According to PBEsol+U, Sr3Mn2O8 [R-3m] has a hole eff. mass (directional harmonic avg.) of 1.823 m_e and a largest single-site spin moment (m_max) of 1.868 μB. At the HSE06@PBE level, monoclinic AlIn5N6 [Cm] (at 5 gigapascals) shows a computed lowest direct bandgap of 1.236 eV.